First-principles data

- ZrCu2Sb2O4Se2 [I4/mmm, No. 139]: r²SCAN n(Sb 5p) per atom summed over filled states 1.6, band center ε_5p − E_F of occupied Sb states -5.88 eV, n(O 2p) per atom summed over filled states 5.0, band center ε_2p − E_F of occupied O states -5.80 eV, n(Se 4p) per atom summed over filled states 4.8, band center ε_4p − E_F of occupied Se states -3.82 eV
- C10H24Cl3CuN [P-1, No. 2]: r2SCAN+rVV10 n(C 2p) per atom summed over filled states 3.1, VBM-referenced center of mass of the occupied C 2p partial DOS -4.51 eV, n(Cl 3p) per atom summed over filled states 5.6, VBM-referenced center of mass of the occupied Cl 3p partial DOS -2.03 eV
- CsErS2 [P63/mmc]: r2SCAN+rVV10 n(Cs 5p) per atom summed over filled states 5.9, VBM-referenced center of mass of the occupied Cs 5p partial DOS -8.00 eV, n(Er 5d) per atom summed over filled states 1.8, n(S 3p) per atom summed over filled states 4.9, VBM-referenced center of mass of the occupied S 3p partial DOS -1.42 eV
- RbP3O8 [P-3, No. 147]: r²SCAN n(Rb 4p) per atom summed over filled states 6.0, VBM-referenced center of mass of the occupied Rb 4p partial DOS -7.63 eV, n(P 3p) per atom summed over filled states 1.1, VBM-referenced center of mass of the occupied P 3p partial DOS -6.79 eV, n(O 2p) per atom summed over filled states 4.9, VBM-referenced center of mass of the occupied O 2p partial DOS -3.04 eV
- VCo2Se4 [C2/m, No. 12]: r²SCAN n(Co 3d) per atom summed over filled states 7.8, band center ε_3d − E_F of occupied Co states -1.93 eV, n(V 3d) per atom summed over filled states 3.8, band center ε_3d − E_F of occupied V states -2.15 eV, n(Se 4p) per atom summed over filled states 4.5, band center ε_4p − E_F of occupied Se states -4.06 eV
- BiPd6Ca12 [Im-3, No. 204]: r²SCAN n(Pd 4d) per atom summed over filled states 9.7, band center ε_4d − E_F of occupied Pd states -2.86 eV, n(Bi 6s) per atom summed over filled states 1.9, band center ε_6s − E_F of occupied Bi states -10.80 eV, n(Bi 6p) per atom summed over filled states 4.9, band center ε_6p − E_F of occupied Bi states -2.32 eV
- BaMo2P4O14 [C2/c, No. 15]: r2SCAN+U n(Ba 5p) per atom summed over filled states 6.0, VBM-referenced center of mass of the occupied Ba 5p partial DOS -12.08 eV, n(Mo 4d) per atom summed over filled states 4.0, VBM-referenced center of mass of the occupied Mo 4d partial DOS -2.69 eV, n(P 3p) per atom summed over filled states 1.1, VBM-referenced center of mass of the occupied P 3p partial DOS -6.67 eV
- EuNpO4(OH)·H2O [P-1, No. 2]: r²SCAN n(Np 5f) per atom summed over filled states 3.7, band center ε_5f − E_F of occupied Np states -2.07 eV, n(O 2p) per atom summed over filled states 4.6, band center ε_2p − E_F of occupied O states -3.33 eV, n(H 1s) per atom summed over filled states 0.3, band center ε_1s − E_F of occupied H states -7.63 eV
- Sc3Mg2Zn2 [C2/m]: r²SCAN n(Sc 3d) per atom summed over filled states 2.2, band center ε_3d − E_F of occupied Sc states -1.11 eV, n(Zn 3d) per atom summed over filled states 9.9, band center ε_3d − E_F of occupied Zn states -7.24 eV
- C10H6N2S2 [C2/c]: r2SCAN+rVV10 n(S 3p) per atom summed over filled states 3.9, VBM-referenced center of mass of the occupied S 3p partial DOS -3.25 eV
- InTe [C2/m, No. 12]: r2SCAN+rVV10 n(In 5s) per atom summed over filled states 1.2, VBM-referenced center of mass of the occupied In 5s partial DOS -5.50 eV, n(In 5p) per atom summed over filled states 1.8, n(Te 5s) per atom summed over filled states 1.7, VBM-referenced center of mass of the occupied Te 5s partial DOS -10.95 eV, n(Te 5p) per atom summed over filled states 4.3
- tetragonal tungsten bronze Ta5Ba3O15: r²SCAN n(Ba 5p) per atom summed over filled states 5.9, band center ε_5p − E_F of occupied Ba states -14.14 eV, n(Ta 5d) per atom summed over filled states 2.4, band center ε_5d − E_F of occupied Ta states -6.97 eV, n(O 2p) per atom summed over filled states 5.0, band center ε_2p − E_F of occupied O states -5.80 eV
- Bi5Sn2Sr4 [P2/m, No. 10]: r2SCAN+rVV10 n(Bi 6p) per atom summed over filled states 3.8, band center ε_6p − E_F of occupied Bi states -2.25 eV
- lisitsynite (KSi2BO6): r²SCAN n(K 3p) per atom summed over filled states 6.0, VBM-referenced center of mass of the occupied K 3p partial DOS -10.93 eV, n(Si 3p) per atom summed over filled states 0.9, VBM-referenced center of mass of the occupied Si 3p partial DOS -4.82 eV, n(B 2p) per atom summed over filled states 1.1, VBM-referenced center of mass of the occupied B 2p partial DOS -5.45 eV
- NbMnP [Pnma]: r²SCAN n(Nb 4d) per atom summed over filled states 4.5, band center ε_4d − E_F of occupied Nb states -3.20 eV, n(Mn 3d) per atom summed over filled states 5.8, band center ε_3d − E_F of occupied Mn states -2.51 eV, n(P 3p) per atom summed over filled states 3.7, band center ε_3p − E_F of occupied P states -5.45 eV
- Sn8CoCa4 [Pmm2, No. 25]: r²SCAN n(Co 3d) per atom summed over filled states 8.1, band center ε_3d − E_F of occupied Co states -1.63 eV, n(Sn 5s) per atom summed over filled states 1.6, band center ε_5s − E_F of occupied Sn states -7.10 eV, n(Sn 5p) per atom summed over filled states 3.0, band center ε_5p − E_F of occupied Sn states -2.42 eV
- Rb3CeP2O8 [P-3m1, No. 164]: r2SCAN+U n(Rb 4p) per atom summed over filled states 6.0, VBM-referenced center of mass of the occupied Rb 4p partial DOS -11.42 eV, n(Ce 5d) per atom summed over filled states 1.2, VBM-referenced center of mass of the occupied Ce 5d partial DOS -5.95 eV, n(Ce 4f) per atom summed over filled states 1.2, VBM-referenced center of mass of the occupied Ce 4f partial DOS -0.30 eV
- Ca3Au2Sn2 [C2/m]: r²SCAN n(Au 5d) per atom summed over filled states 9.8, band center ε_5d − E_F of occupied Au states -4.54 eV, n(Sn 5s) per atom summed over filled states 1.7, band center ε_5s − E_F of occupied Sn states -7.12 eV, n(Sn 5p) per atom summed over filled states 3.7, band center ε_5p − E_F of occupied Sn states -1.84 eV
- Ag2BaS2 [I4/mmm, No. 139]: r²SCAN n(Ag 4d) per atom summed over filled states 9.9, VBM-referenced center of mass of the occupied Ag 4d partial DOS -3.48 eV, n(Ba 5p) per atom summed over filled states 6.0, VBM-referenced center of mass of the occupied Ba 5p partial DOS -12.96 eV, n(S 3p) per atom summed over filled states 5.2, VBM-referenced center of mass of the occupied S 3p partial DOS -2.35 eV
- Zn2Ca2Sb3 [C2/m, No. 12]: r2SCAN+rVV10 n(Zn 3d) per atom summed over filled states 10, VBM-referenced center of mass of the occupied Zn 3d partial DOS -7.81 eV, n(Sb 5s) per atom summed over filled states 1.8, VBM-referenced center of mass of the occupied Sb 5s partial DOS -9.68 eV, n(Sb 5p) per atom summed over filled states 4.6, VBM-referenced center of mass of the occupied Sb 5p partial DOS -2.76 eV
- Sn3Sr9O2 [P-3m1, No. 164]: r²SCAN n(Sn 5s) per atom summed over filled states 1.7, VBM-referenced center of mass of the occupied Sn 5s partial DOS -6.74 eV, n(Sn 5p) per atom summed over filled states 4.5, VBM-referenced center of mass of the occupied Sn 5p partial DOS -1.37 eV, n(O 2p) per atom summed over filled states 5.4, VBM-referenced center of mass of the occupied O 2p partial DOS -4.59 eV
- CuHAsO4·H2O [P-1]: r2SCAN+U+rVV10 n(Cu 3d) per atom summed over filled states 9.2, VBM-referenced center of mass of the occupied Cu 3d partial DOS -3.16 eV, n(H 1s) per atom summed over filled states 0.4, VBM-referenced center of mass of the occupied H 1s partial DOS -7.06 eV, n(As 4s) per atom summed over filled states 0.5, VBM-referenced center of mass of the occupied As 4s partial DOS -9.28 eV
- Y2MgAu3Ga4 [P-4m2]: r²SCAN n(Ga 4p) per atom summed over filled states 2.6, band center ε_4p − E_F of occupied Ga states -3.02 eV
- Os2PuSi2 [I4/mmm, No. 139]: r²SCAN n(Si 3p) per atom summed over filled states 2.7, band center ε_3p − E_F of occupied Si states -3.84 eV
- SrYCuTeS2 [Cmcm]: r2SCAN+rVV10 n(Y 4d) per atom summed over filled states 1.9, n(Cu 3d) per atom summed over filled states 9.8, VBM-referenced center of mass of the occupied Cu 3d partial DOS -2.42 eV, n(Te 5s) per atom summed over filled states 1.7, VBM-referenced center of mass of the occupied Te 5s partial DOS -11.31 eV, n(Te 5p) per atom summed over filled states 4.9
- C14H6CrO6S [P-1, No. 2]: r2SCAN+rVV10 n(Cr 3d) per atom summed over filled states 5.4, VBM-referenced center of mass of the occupied Cr 3d partial DOS -1.89 eV, n(H 1s) per atom summed over filled states 0.7, VBM-referenced center of mass of the occupied H 1s partial DOS -6.58 eV, n(C 2p) per atom summed over filled states 2.5, VBM-referenced center of mass of the occupied C 2p partial DOS -5.75 eV
- Mn12O7F17 [P1, No. 1]: r2SCAN+U n(Mn 3d) per atom summed over filled states 5.0, band center ε_3d − E_F of occupied Mn states -3.76 eV, n(O 2p) per atom summed over filled states 5.1, band center ε_2p − E_F of occupied O states -3.72 eV, n(F 2p) per atom summed over filled states 5.7, band center ε_2p − E_F of occupied F states -5.69 eV
- Ba2InSbAs [P21/m]: r2SCAN+rVV10 n(Ba 5p) per atom summed over filled states 6.0, band center ε_5p − E_F of occupied Ba states -13.65 eV, n(In 5s) per atom summed over filled states 1.3, band center ε_5s − E_F of occupied In states -5.41 eV, n(In 5p) per atom summed over filled states 2.0, n(Sb 5s) per atom summed over filled states 1.7
- CuCaGe [P-6m2, No. 187]: r²SCAN n(Cu 3d) per atom summed over filled states 9.8, band center ε_3d − E_F of occupied Cu states -3.14 eV, n(Ge 4s) per atom summed over filled states 1.7, band center ε_4s − E_F of occupied Ge states -8.47 eV, n(Ge 4p) per atom summed over filled states 3.8, band center ε_4p − E_F of occupied Ge states -2.28 eV
- ReNd2C2 [Pnma, No. 62]: r²SCAN n(Nd 5d) per atom summed over filled states 2.1, band center ε_5d − E_F of occupied Nd states -2.50 eV, n(Re 5d) per atom summed over filled states 5.7, band center ε_5d − E_F of occupied Re states -3.21 eV, n(C 2p) per atom summed over filled states 3.2, band center ε_2p − E_F of occupied C states -3.28 eV
- Al5Sc4Y [P4/mmm, No. 123]: r²SCAN n(Y 4d) per atom summed over filled states 2.3, band center ε_4d − E_F of occupied Y states -2.18 eV, n(Sc 3d) per atom summed over filled states 2.0, band center ε_3d − E_F of occupied Sc states -1.92 eV, n(Al 3p) per atom summed over filled states 2.3, band center ε_3p − E_F of occupied Al states -2.69 eV
- C6H6AgN3O4 [P2_1/c, No. 14]: r2SCAN+rVV10 n(Ag 4d) per atom summed over filled states 9.8, VBM-referenced center of mass of the occupied Ag 4d partial DOS -1.65 eV, n(C 2p) per atom summed over filled states 2.3, VBM-referenced center of mass of the occupied C 2p partial DOS -6.13 eV, n(O 2p) per atom summed over filled states 4.7, VBM-referenced center of mass of the occupied O 2p partial DOS -3.92 eV